{"compound": "SnIn2Se", "space_group": "I-42d", "method": "r²SCAN", "mean free path above which phonons carry half of the heat at 300 K (Boltzmann transport, r²SCAN) [nm]": 97.0, "four-phonon contribution to the total scattering rate of heat-carrying phonons at 300 K (BTE, r2SCAN) [%]": 16.8}
{"compound": "(120)-oriented Ba5SbI4 surface", "space_group": "I4/m", "method": "r²SCAN", "E_surf [J m-2]": 0.3}
{"compound": "Ga2ZnSiAs4", "space_group": "I-42m", "method": "r²SCAN", "compression modulus [GPa]": 75}
{"compound": "(100)-oriented IrFeCa2O6 surface", "space_group": "P21/c", "method": "r²SCAN", "E_surf [J m-2]": 1.4}
{"compound": "AlZnPS", "space_group": "R3m", "method": "Boltzmann equation in r2SCAN+rVV10", "wave-like tunneling fraction of the lattice thermal conductivity at 300 K from the Boltzmann transport equation with r2SCAN [%]": 0.44, "anisotropy factor κ_lat(max)/κ_lat(min) at T = 300 K from the BTE with the r2SCAN meta-GGA": 1.16, "lattice contribution to the thermal conductivity along the least conducting axis at 300 K, calculated by solving the BTE with the r²SCAN functional [W m-1 K-1]": 20.72, "⟨Γ/ω⟩ (phonon BTE, r2SCAN, 300 K) [%]": 0.83, "Tr(κ_L)/3 at 300 K from DFT (r2SCAN) and the Boltzmann transport equation [W m-1 K-1]": 22.94}
{"compound": "Ta2S3", "space_group": "P21/m", "method": "r2SCAN+rVV10", "G [GPa]": 56, "modulus of elasticity [GPa]": 144}
{"compound": "Ag3O", "space_group": "P-31m", "system": "(0001) surface", "method": "r²SCAN", "WF [eV]": 4.7}
{"compound": "ScTi2Al5", "space_group": "P4/mmm", "method": "linear response in PBEsol", "λ_ep": 0.34}
{"compound": "AlRe4Ti5", "space_group": "P4/mmm", "method": "Ziman's formula (on r2SCAN's electron-phonon coupling, with PBEsol's spin-orbit correction)", "d ln ρ_e-ph/dT at T = 300 K (r2SCAN, SOC-corrected where applicable) [% per K]": 0.380}
{"compound": "LiSc4O5", "space_group": "I4/m", "method": "r2SCAN+rVV10", "magnetization M [Bohr magnetons per atom]": 0.0}
{"compound": "Ni5Mn", "space_group": "Cmmm", "method": "G0W0@PBEsol", "G0W0/PBEsol hot-electron lifetime at 2 eV [fs]": 3.9, "electron inelastic mean free path at 2 eV (G0W0 on top of PBEsol) [nm]": 1.7, "electron inelastic mean free path at 5 eV (G0W0 on top of PBEsol) [nm]": 1.5, "inelastic lifetime τ of 2 eV holes from PBEsol-based G0W0 [fs]": 1.7, "inelastic mean free path λ_h for holes at 2 eV from one-shot GW with a PBEsol starting point [nm]": 0.3, "ratio of majority-spin to minority-spin electron inelastic mean free paths at 2 eV (G0W0 on PBEsol)": 13.0}
{"compound": "CdHgO2", "space_group": "C2/m", "method": "Boltzmann equation in r2SCAN", "wave-like tunneling fraction of the lattice thermal conductivity at 300 K from the Boltzmann transport equation with r2SCAN [%]": 1.28, "anisotropy factor κ_lat(max)/κ_lat(min) at T = 300 K from the BTE with the r2SCAN meta-GGA": 2.19, "lattice contribution to the thermal conductivity along the least conducting axis at 300 K, calculated by solving the BTE with the r²SCAN functional [W m-1 K-1]": 7.57, "⟨Γ/ω⟩ (phonon BTE, r2SCAN, 300 K) [%]": 2.94, "isotropic average of the lattice thermal conductivity at 300 K at the r2SCAN level [W m-1 K-1]": 10.9}
{"compound": "(100)-oriented La2CaTe4 surface", "space_group": "I-42d", "method": "r2SCAN+rVV10", "E_surf [J m-2]": 0.7}
{"compound": "KMgAs", "space_group": "P4/nmm", "method": "HSE", "computed lowest direct bandgap [eV]": 1.98, "computed band gap including spin-orbit coupling [eV]": 1.85}
{"compound": "RbYO2", "space_group": "R-3m", "system": "(0001) surface", "method": "r²SCAN", "E_surf [J m-2]": 0.6}
{"compound": "(01-18)-oriented Ti2HfN2 surface", "space_group": "R-3m", "method": "r²SCAN", "WF [eV]": 2.9}
{"compound": "Ru7B3", "space_group": "P63mc", "method": "r²SCAN", "G [GPa]": 117, "modulus of elasticity [GPa]": 312}
{"compound": "(311)-oriented NaCl-type SnSe surface", "method": "r2SCAN+rVV10", "WF [eV]": 4.0, "lab value": "SnSe (Pnma): work function = 3.9 eV"}
{"compound": "InBiO4", "space_group": "Cmmm", "method": "HSE", "magnetization M [Bohr magnetons per atom]": 0.0}
{"compound": "(021)-oriented InTe2 surface", "space_group": "Cmcm", "method": "r²SCAN", "E_surf [J m-2]": 0.2}
{"compound": "(10-10)-oriented Pd3Te8 surface", "space_group": "R-3", "method": "r²SCAN", "WF [eV]": 4.8}
{"compound": "α-Cu2BaSe2", "method": "AMSET without the carriers' screening of phonons (r2SCAN's bands fitted to HSE06's, with spin-orbit coupling)", "p-type carrier mobility at 600 K computed with AMSET [cm2/V·s]": 11, "(S²σ)_max for hole doping (AMSET, T = 600 K) [μW/(cm K²)]": 4.7, "S (AMSET, p = 10¹⁹ cm⁻³, T = 600 K) [μV/K]": 343, "peak p-type ZT at 600 K with an assumed lattice thermal conductivity": 0.21, "second-best-axis μ_p at 600 K computed with AMSET [cm2/V·s]": 7, "Fröhlich scattering rate for holes in the pristine material at 600 K [per ps]": 209.0}
{"compound": "Si2TeSe", "space_group": "Pm", "method": "r2SCAN+rVV10", "ρ_calc [g/cc]": 4.45, "signed distance to the hull of all other phases (positive above) [meV per atom]": 408, "cohesive energy of the solid [eV/atom]": 3.53, "electronic density of states at the Fermi level N(E_F) [per eV per atom]": 0.05}
{"compound": "V3GeC", "space_group": "Cmcm", "method": "r²SCAN", "compression modulus [GPa]": 212}
{"compound": "Cd2SiS4", "space_group": "I-4", "system": "temperature: 600, bands: hse06, carriers: holes, doping: 19", "method": "strained cells' stresses (r2SCAN+rVV10)", "input longitudinal modulus for the AMSET calculation [GPa]": 69}
{"compound": "CdSnSbP", "space_group": "Cc", "system": "(010) surface", "method": "r²SCAN", "E_surf [J m-2]": 0.5}
{"compound": "(120)-oriented wurtzite-stannite HgAg2GeS4 surface", "method": "r2SCAN+rVV10", "remark": "perhaps lowered by a distortion", "E_surf [J m-2]": 0.3}
{"compound": "briartite (FeCu2GeS4)", "method": "r²SCAN", "ρ_calc [g/cc]": 4.33, "signed distance to the hull of all other phases (positive above) [meV per atom]": -7, "cohesive energy of the solid [eV/atom]": 3.99, "lab value": "density = 4.25 g/cm³ (tetragonal, experimental density)"}
{"compound": "SnIrTm", "space_group": "P-62m", "method": "r²SCAN", "heat of formation [eV/atom]": -0.9}
{"compound": "In2Ba2Se5", "space_group": "Pbca", "method": "r²SCAN", "heat of formation [eV/atom]": -1.5}
{"compound": "Ag2HgSiTe4", "space_group": "I-4", "system": "temperature: 600, bands: hse06, carriers: holes, doping: 19", "method": "strained cells' stresses (r2SCAN+rVV10)", "input longitudinal modulus for the AMSET calculation [GPa]": 66}
{"compound": "Ru6LuP4", "space_group": "P-6m2", "method": "r²SCAN", "heat of formation [eV/atom]": -0.8}